First-principles data

InAu2Bi in P-6m2
functional: PBEsol
bulk elastic modulus: 88 GPa